YRhGe2 (space group Immm), Ge and Rh on each other's sites, charge: 0 by r²SCAN -> energy to exchange two nearby atoms 1.76 eV
HfTe(001) surface (space group P4/nmm, #129), terminated by Te over Hf by r2SCAN+rVV10 -> cleavage energy 33.3 meV/Å², tensile surface stress averaged over directions 0.4 N/m